First-principles data

Ta3NbN4O4 (P1) / r2SCAN / low-frequency dielectric constant: 26.3
Na2PbGeSe4 (Cm) / r2SCAN / computed VBM–CBM gap: 1.76 eV